Computed values

crystal; space group; system; experimental value; method; remark; result
Nd₂Se₄Sr; I4̄2d, No. 122; -; -; DFT-PBE; 4f levels left out; calculated VBM–CBM gap 1.76 eV
Ta3W5Ni4; P4/mmm; -; -; DFT-r2SCAN; -; formation energy from the elements -0.17 eV atom⁻¹
AlCuMn; I4mm, No. 107; -; -; DFT-r2SCAN; -; magnetization M 0.00 μ_B/atom
GeN₄Sr₂Ti; P4mm, No. 99; -; -; DFT-HSE06; -; formation energy from the elements -0.87 eV atom⁻¹
B₂Fe₃; Immm, No. 71; -; -; DFT-r2SCAN; -; "calculated density 7.01 g/cm³; energy above the convex hull of competing phases 85 meV per atom; atomization energy per atom 5.44 eV atom⁻¹; electronic density of states at the Fermi level N(EF) 0.48 per eV per atom"
CoMgO₃; R3̄, No. 148; double counting: following, kelvin: 600; -; PBEsol+DMFT at 600 K, paramagnetic; -; "DMFT-calculated electronic gap of the paramagnet 0.3 eV; largest long-lived local moment of the paramagnet along a single axis from dynamical mean-field theory 1.0 Bohr magnetons; maximum root-mean-square z component of the instantaneous local moment in DMFT 1.55 Bohr magnetons"
CsNaHfF6; Amm2; -; -; DFT-HSE06; -; calculated VBM–CBM gap 7.36 eV
C₃NU₂Zr₂; R3̄m, No. 166; -; -; DFT-r2SCAN; the crystal is unstable; exothermicity of the reaction with ice 3.52 eV per molecule
Li₂MnO₄V; Pc, No. 7; -; -; r²SCAN+U; -; formation energy from the elements -2.29 eV atom⁻¹
cubic F₆KRb₂Y; -; -; -; DFT-PBE; -; magnetization M 0.00 μ_B/atom
B₂MnO₄; I4̄, No. 82; -; -; PET-OMat, quasi-harmonic to first order, on a structure that the potential relaxed and DFT didn't; -; coefficient of linear thermal expansion parallel to c at 300 K (machine learning force field) 11.5 ppm/°C
K₃NaO₆Th₂; C2/c, No. 15; -; -; DFT-r2SCAN; -; formation energy from the elements -2.82 eV atom⁻¹
KNO₃; P4bm, No. 100; -; KNO3 (niter, Pnma): formation enthalpy -494.5 kJ/mol (298 K); DFT-PBE; -; formation energy from the elements -0.98 eV atom⁻¹
FeNa₂O₃; C2/c, No. 15; -; -; r²SCAN+U; -; "maximum atomic magnetic moment μ_max 3.08 Bohr magnetons; μ_0M_s 0.00 T; energy of the lowest non-ferromagnetic order relative to the ferromagnetic state -58 meV per magnetic atom"
AsCsHfMnS₂; Cmcm, No. 63; -; -; DFT-r2SCAN; -; magnetization M 0.00 μ_B/atom
Ba₂H₆Ru; Fm3̄m, No. 225; -; -; DFT-r2SCAN; -; "calculated density 4.89 g/cm³; atomization energy per atom 3.38 eV atom⁻¹"
half-Heusler BiLiMg; -; -; -; DFT-PBEsol; -; "(∂Eg/∂T)_V at T ≈ 300 K (fixed cell) -0.162 meV/K; PBEsol high-frequency dielectric constant 12.8; PBEsol static relative permittivity εr 17.9; average polar phonon energy (PBEsol) 30 meV"
As₄In₃Mn; P4̄3m, No. 215; -; -; DFT-PBE; -; volume 27.8 Å^3/atom
F₆HgNa₂Pd; P2₁/c, No. 14; -; -; DFT-r2SCAN; -; "calculated density 5.56 g/cm³; energy above the convex hull of competing phases 44 meV per atom; atomization energy per atom 3.28 eV atom⁻¹"
SbTi₆Tl; Pm3̄, No. 200; -; -; DFT-r2SCAN; the magnetic order is undecided; magnetization M 0.84 μ_B/atom
squaric acid (C₄H₂O₄); -; -; -; r²SCAN+rVV10; -; formation energy from the elements -0.64 eV atom⁻¹
OsPS; P2₁/c, No. 14; -; -; r²SCAN+rVV10; -; volume 15.3 Å^3/atom
SSeSr₂; R3̄m, No. 166; -; -; r²SCAN+rVV10; -; formation energy from the elements -2.43 eV atom⁻¹
CsSrI3; P4/mmm; -; -; rev-vdW-DF2; -; magnetization M 0.00 μ_B/atom